Computed values

With DFT (r2SCAN), we obtain for 2H-CuAlO2 (P63/mmc) (-3.6% biaxial strain in the (0001) plane, other dimensions held) an energy relative to the unstrained cell of 35.05 meV/atom and a mean in-plane stress, positive in tension of -17.10 GPa. With MACE-MPA-0 (machine-learned potential), we obtain for Ba3Sn2 (P43212) (-1.5% uniaxial strain along [001], other dimensions held) an energy relative to the unstrained cell of 1.429 meV/atom and a uniaxial stress, positive in tension of -0.783 GPa. With PET-OMAD-S (machine-learned potential), we obtain for GaAl3N4 (Pm) (+1.2% uniaxial strain along [100]) an energy relative to the unstrained cell of 1.411 meV/atom and a uniaxial stress, positive in tension of 3.542 GPa. Calculations on the V-Ni-Cu compound VNiCu (Imm2) (uniaxially strained by +3% along [001]) with DFT (r2SCAN) (remark: doubtful: it includes the strain energy of another functional's geometry) yield an energy relative to the unstrained cell of 6.372 meV/atom. Calculations on orthorhombic Ca2Sn (+1.5% shear deformation between [010] and [100]) with DFT (r2SCAN) yield an energy relative to the unstrained cell of 0.654 meV/atom and a shear stress of 0.433 GPa. With DFT (PBEsol), we obtain for ordered InP0.75As0.25 (R3m) (ε_biax = +2% in the (0001) plane) an energy relative to the unstrained cell of 8.230 meV/atom and a mean in-plane stress, positive in tension of 2.469 GPa. With MACE-MPA-0 (machine-learned potential), we obtain for zirconium nickel phosphide (Zr2NiP) (P21/m) (biaxially strained by +2.4% in the (001) plane, cell otherwise fixed) an energy relative to the unstrained cell of 19.46 meV/atom and a mean in-plane stress, positive in tension of 7.391 GPa. Calculations on Hf5CN4 (R-3m) (biaxially strained by -2.4% in the (0001) plane, cell otherwise fixed) with PET-MAD-S 1.6 (machine-learned potential) yield an energy relative to the unstrained cell of 23.38 meV/atom and a mean in-plane stress, positive in tension of -13.99 GPa. With GFN1-xTB (tight binding), we obtain for a sheet of Pt3TeSSe4 (+1.6% uniaxial strain along a shortest lattice vector, other dimensions held) an energy relative to the unstrained cell of 1.519 meV/atom and a uniaxial stress, positive in tension of 0.760 N/m. Calculations on Pb4S2SeTe (P2/m) (ε_biax = -1.5% in the (001) plane) with optB88-vdW yield an energy relative to the unstrained cell of 3.031 meV/atom and a mean in-plane stress, positive in tension of -1.105 GPa. With MACE-MPA-0 (machine-learned potential), we obtain for strontium titanium manganese oxide (Sr2TiMnO6) (Fm-3m) (ε_biax = -2.4% in the (001) plane) an energy relative to the unstrained cell of 10.52 meV/atom and a mean in-plane stress, positive in tension of -6.446 GPa. Calculations on the Na-Mg-Sn compound Na2MgSn (P63/mmc) (uniaxially strained by -1% along [0001]) with DFT (PBEsol) yield an energy relative to the unstrained cell of 0.474 meV/atom and a uniaxial stress, positive in tension of -0.419 GPa.